DFT results

According to PBE0-D3(BJ)//ωB97X-D3(BJ), gaseous NH2OH (name: hydroxylamine) (remark: not checked against measurements; the ion is at best metastable) has an adiabatic EA with the anion optimized to a complex of weakly interacting fragments of -0.15 eV and a negative-ion vertical detachment energy (ion made up of loosely held fragments) of 2.51 eV. At the ωB97M-V//ωB97X-D3(BJ) level, gaseous TaF3(NHMe) (name: trifluoro(methylamido)tantalum) (remark: not checked against measurements) shows an adiabatic EA of 1.48 eV. At the PBE0-D3(BJ)//ωB97X-D3(BJ) level, gaseous C6H5I (name: iodobenzene) (remark: not checked against measurements) shows an adiabatic EA of 0.47 eV and a vertical detachment energy of the anion of 2.09 eV. According to PBE0-D3(BJ)//ωB97X-D3(BJ), gaseous SiCp (name: (cyclopentadienyl)silicon) (remark: not checked against measurements; a ground state's spin is unsure) has an EA_ad (rearranged anion structure) of 0.60 eV and a VDE of the anion after isomerisation of 1.39 eV.